fluorite cerium dioxide, As(Ce) defect, using elemental reference phases for the atomic chemical potentials by DFT-HSE06 (remark: a hybrid suits this metal reservoir poorly; not checked against measurements) -> formation energy (EF = Eg/2) 7.77 eV, energetically most favorable charge state, Fermi level halfway between VBM and CBM 1 e, formation energy at the VBM for charge state +1 5.96 eV, formation energy at the VBM for charge state 0 8.92 eV